{"formula": "diamond cubic Si", "sg": "Fd-3m, #227", "case": "Co_Si center", "xc": "DFT (r2SCAN)", "remark": "this charge state isn't settled", "distance between Co and its nearest neighbor Si in the -1 charge state [angstrom]": 2.18, "off-centre displacement of the Co atom at charge -1 [angstrom]": 0.26}